{"compound": "hexagonal Au3Rh2Y3", "space_group": "No. 189", "method": "HLE17", "density of states within about 0.4 eV of the Fermi level [states/eV per atom]": 0.485}
{"compound": "hexagonal Ir6ScSi4", "space_group": "No. 187", "method": "r2SCAN+rVV10", "density of states within about 0.4 eV of the Fermi level [states/eV per atom]": 0.319}